DFT results

* Si8CGe7 (Cm), neutral O interstitial, 32-atom cell: HSE12s electronic density of states near the Fermi level (within about 0.4 eV) 0.066 states/eV per atom
* GeSi$_5$ (P$\bar{6}$m2, #187), neutral missing Si atom (site 4 of 5), supercell of 48 atoms, under germanium-rich conditions: r2SCAN (remark: doubtful: the cell, or its vacuum, may be too small for this result) E$_{form}$ 2.94 eV
* V$_4$W (10$\bar{1}$1) (R$\bar{3}$m, #166), film 10.6 angstroms in thickness: LDA electronic density of states near the Fermi level (within about 0.2 eV) 1.307 states/eV per atom
* Pd$_7$CuAs$_2$ (I4/mmm, #139), Pb atom occupying an As lattice site, 1 of 6 replaced: PET-OMat-S (machine-learned potential) substitution energy 1.02 eV
* Zr3TiPt4Pd8 (I4/mmm): PBEsol cell volume per atom 15.4 A^3/atom
* Mg4PtPdGe2 (P-6m2), (11-20) surface, 10.9 Å film: LDA (remark: doubtful) electronic density of states near the Fermi level (within about 0.2 eV) 0.232 states/eV per atom
* Zr$_3$NiCu$_2$Al$_3$ (P31m, #157), neutral interstitial Cu, simulation box of 27 atoms: r2SCAN+SOC electronic density of states near the Fermi level (within about 0.4 eV) 0.509 states/eV per atom
* RuRh$_3$ (0001) (P6$_3$/mmc, #194), film 8.6 angstroms in thickness: HSE06 work function φ 5.22 eV
* SrSiV$_2$O$_8$ (P$\bar{3}$, #147): HISS calculated direct gap E$_g$,dir 5.374 eV
* orthorhombic perovskite zinc metagermanate: evGW@r2SCAN calculated maximum bandgap in the neighbourhood of the Fermi energy 4.766 eV, calculated gap between the highest occupied and lowest unoccupied levels 4.766 eV
* Hf5Nb3In4 (Cm): HSEsol cell volume per atom 20.1 A^3/atom
* CoIr$_3$In$_8$ (P422, #89): MACE-MPA-0 (machine-learned potential) B$_0$ 71 GPa